DFT results

Formula	System	Method	Remark	Enthalpy at 298 K relative to the separated reactants [kJ/mol]
gas-phase Ta(CH$_3$)$_3$Cl$_2$···GeH$_4$ adduct formed prior to ligand exchange to TaH(CH$_3$)$_2$Cl$_2$ and GeH$_3$CH$_3$	in the singlet electronic state	r2SCAN-D4//ωB97X-D3(BJ)	not checked against measurements	-2.9
reactant complex of the gas-phase protolysis Ta(N(CH3)2)5 + CH3CH(CH3)OH → Ta(CH3CH(CH3)O)(N(CH3)2)4 + HN(CH3)2	in the singlet electronic state	PW6B95-D3(BJ)//ωB97X-D3(BJ)	not checked against measurements	-38.1
the reactant complex of the gas-phase abstraction Hf(N(CH3)2)3Cp + OH → Hf(CH3NCH2)(N(CH3)2)2Cp + H2O	doublet	ωB97M-V//ωB97X-D3(BJ)	not checked against measurements	-211.6
the product complex of the gas-phase ligand exchange TaHF4 + AlH3 → TaH2F3 + AlH2F	singlet	ωB97M-V//ωB97X-D3(BJ)	not checked against measurements	-140.8
pre-reactive complex for the protonolysis reaction SiF$_2$(OH)$_2$ + H$_2$O → SiF(OH)$_3$ + HF in the gas phase	in the singlet electronic state	PW6B95-D3(BJ)//ωB97X-D3(BJ)	not checked against measurements	-28.2
intermediate of the gas-phase oxidative addition MoHCp(CO)2 + H2 → MoH3Cp(CO)2	2S+1 = 1, both reactant-side and product-side bonds present	r2SCAN-D4//ωB97X-D3(BJ)	not checked against measurements	-103.4
reactant complex of the gas-phase abstraction Ti(N(CH3)2)2Cl2 + OH → Ti(CH3NCH2)(N(CH3)2)Cl2 + H2O	doublet state	r2SCAN-D4//ωB97X-D3(BJ)	not checked against measurements	-214.1
reactant complex for gas-phase oxidative addition of PH$_3$ to W(CO)$_5$ to give WH(PH$_2$)(CO)$_5$	in the singlet electronic state	PW6B95-D3(BJ)//ωB97X-D3(BJ)	not checked against measurements	-154.8
pre-reactive complex for the protonolysis reaction MoF$_5$ + HCOOH → Mo(HCOO)F$_4$ + HF in the gas phase	doublet state	r2SCAN-D4//ωB97X-D3(BJ)	not checked against measurements	-116.3
the reactant complex of the gas-phase ligand exchange Cu(acac)2 + Al(C2H5)3 → Cu(C2H5)(acac) + Al(C2H5)2(acac)	doublet; acac: acetylacetonate	ωB97M-V//ωB97X-D3(BJ)	not checked against measurements	-100.1
intermediate of the gas-phase ligand exchange Mo(N(CH3)2)4 + AlH3 → MoH(N(CH3)2)3 + AlH2(N(CH3)2)	2S+1 = 1, both reactant-side and product-side bonds present	PBE0-D3(BJ)//ωB97X-D3(BJ) (ωB97X-V for some structures)	not checked against measurements	-166.4
pre-reactive complex in the gas-phase reaction of MoF$_5$ with HN(CH$_3$)$_2$ forming Mo(N(CH$_3$)$_2$)F$_4$ and HF	doublet state	PW6B95-D3(BJ)//ωB97X-D3(BJ)	not checked against measurements	-150.0
product complex of the gas-phase protolysis TaCp(CO)4 + HCOOH → Ta(HCOO)(CO)4 + CpH	in the singlet electronic state	PBE0-D3(BJ)//ωB97X-D3(BJ)	not checked against measurements	96.3
intermediate of the gas-phase ligand exchange Pt(acac)2 + AlI3 → Pt(acac)I + Al(acac)I2	singlet, with both the old and the new bonds, off the path; acac: acetylacetonate	PBE0-D3(BJ)//ωB97X-D3(BJ)	not checked against measurements	-153.5
reactant complex for gas-phase oxidative addition of HI to CoCl$_2$ to give CoHCl$_2$I	quartet state	r2SCAN-D4//ωB97X-D3(BJ)	not checked against measurements	-40.6
the reactant complex of the gas-phase protolysis Pt(CH3)2(cod) + HBr → Pt(CH3)(cod)Br + CH4	singlet; cod: 1,5-cyclooctadiene	ωB97M-V//ωB97X-D3(BJ)	not checked against measurements	-28.7
post-reaction complex for the gas-phase ligand metathesis RhH$_2$Cl + SiH$_4$ → RhH$_3$ + SiH$_3$Cl	in the singlet electronic state	ωB97M-V//ωB97X-D3(BJ)	not checked against measurements	-147.3
reactant complex of the gas-phase reaction Ru(cyclo[CHCHCHCHN])(EtCp) + Si(O)(OSiH3)3 → Ru(cyclo[C(CHCH3)CHCHCHCH])(cyclo[CHCHCHCHN]) + Si(OH)(OSiH3)3	doublet; second reactant: a molecular model of a non-bridging oxygen, which is an Si-O radical; surface modeled: silica	ωB97M-V//ωB97X-D3(BJ)	not checked against measurements	-121.6
the reactant complex of the gas-phase protolysis WO(CH3O)2F2 + CH3OH → WO(CH3O)3F + HF	singlet	PBE0-D3(BJ)//ωB97X-D3(BJ)	not checked against measurements	-61.7
product complex (PC) of the gas-phase protolysis reaction Sn(N(CH$_3$)$_2$)4 + CH$_3$OH → Sn(N(CH$_3$)$_2$)3(CH$_3$O) + HN(CH$_3$)$_2$	in the singlet electronic state	ωB97M-V//ωB97X-D3(BJ)	not checked against measurements	-70.3
reactant complex of the gas-phase abstraction Rh(acac)(cod) + CH3 → Rh(CH3C(O)CHC(CH2)O)(cod) + CH4	doublet; acac: acetylacetonate, cod: 1,5-cyclooctadiene	PW6B95-D3(BJ)//ωB97X-D3(BJ)	not checked against measurements	-53.7
product complex (PC) of the gas-phase protolysis reaction Ti(CH$_3$CH(CH$_3$)O)4 + HCOOH → Ti(CH$_3$CH(CH$_3$)O)3(HCOO) + CH$_3$CH(CH$_3$)OH	in the singlet electronic state	r2SCAN-D4//ωB97X-D3(BJ)	not checked against measurements	-76.7
the product complex of the gas-phase ligand exchange Ga(C2H5)F2 + Zn(C2H5)2 → Ga(C2H5)2F + Zn(C2H5)F	singlet	PBE0-D3(BJ)//ωB97X-D3(BJ)	not checked against measurements	-160.3
post-reaction complex of the gas-phase protolysis WH$_3$(O)F + H$_2$ → WH$_4$(O) + HF	in the singlet electronic state	ωB97M-V//ωB97X-D3(BJ)	not checked against measurements	126.8
gas-phase Hf(C$_2$H$_5$)Cl$_3$···Zn(C$_2$H$_5$)$_2$ adduct formed prior to ligand exchange to Hf(C$_2$H$_5$)$_2$Cl$_2$ and Zn(C$_2$H$_5$)Cl	in the singlet electronic state	r2SCAN-D4//ωB97X-D3(BJ)	not checked against measurements	-19.6
product complex of the gas-phase protolysis TaCp(CO)4 + N2H4 → Ta(NH2NH)(CO)4 + CpH	in the singlet electronic state	PBE0-D3(BJ)//ωB97X-D3(BJ)	not checked against measurements	94.5
an intermediate of the gas-phase ligand exchange TaF5 + In(CH3)3 → Ta(CH3)F4 + In(CH3)2F	singlet, with both the old and the new bonds	r2SCAN-D4//ωB97X-D3(BJ)	not checked against measurements	-75.4
product complex of the gas-phase protolysis Cu(P(CH3)3)Cp + CH3OH → Cu(P(CH3)3)(CH3O) + CpH	in the singlet electronic state	PW6B95-D3(BJ)//ωB97X-D3(BJ)	not checked against measurements	53.0
pre-reactive complex for the protonolysis reaction Si(OCH$_3$)(OH)$_3$ + H$_2$O → Si(OH)$_4$ + CH$_3$OH in the gas phase	in the singlet electronic state	r2SCAN-D4//ωB97X-D3(BJ)	not checked against measurements	-33.5
the product complex of the gas-phase ligand exchange GeH4 + Al(CH3)2Cl → GeH3Cl + AlH(CH3)2	singlet	PBE0-D3(BJ)//ωB97X-D3(BJ)	not checked against measurements	67.0
pre-reactive complex for the protonolysis reaction Hf(OH)$_3$F + H$_2$O → Hf(OH)$_4$ + HF in the gas phase	in the singlet electronic state	PW6B95-D3(BJ)//ωB97X-D3(BJ)	not checked against measurements	-52.2
pre-reactive complex for the protonolysis reaction TaF$_5$ + CH$_3$SH → Ta(CH$_3$S)F$_4$ + HF in the gas phase	in the singlet electronic state	ωB97M-V//ωB97X-D3(BJ)	not checked against measurements	-79.1